Q: What does SCAN give for the (001) surface of Ta2Mo (Fmmm) (20.4 Å film)?
A: The work function is 4.75 eV.

Q: What does PBE+D3(BJ) give for W4Se5Te3 (No. 156)?
A: The theoretical maximum bandgap in the neighbourhood of the Fermi energy is 0.603 eV and the theoretical energy gap between occupied and unoccupied states is 0.603 eV.

Q: What does vdW-DF-cx give for the (111) Bi3Sr surface (No. 221) (14.4 Å film)?
A: The surface energy per unit area is 0.62 J/m2.

Task: estimate the r2SCAN result for a selenium atom occupying a fluorine lattice site in cubic strontium fluoride (1 in 16).
Answer: a 5.950 Å, average distance from the dopant site to its 4 nearest neighbors 2.779 Å and relative change in volume per atom 8.136 %

Q: What does r2SCAN give for the (001) orthorhombic platinum silicide surface (No. 62) (8.9 Å film)?
A: The surface energy per unit area is 1.61 J/m2.

Q: What does PBEsol give for GaAlIn6Se8 (No. 111) (remark: doubtful: the cell and its end members may not have kept one structure)?
A: The In3GaSe4–In3AlSe4 mixing energy (I-42m endmembers as reference) is 0.016 meV atom⁻¹.

Task: estimate the PBEsol result for neutral antisite magnesium on the calcium sublattice in CdMgCa2N2I2 (No. 35) (32-atom cell).
Answer: average outward breathing displacement of the defect's nearest neighbours -0.147 Å and maximum host-atom displacement 0.147 Å

Task: estimate the PET-OMAD-S (machine-learned potential) result for the (100) PtPdGe2 surface (No. 31) (5.5 Å film).
Answer: surface energy per unit area 1.33 J/m2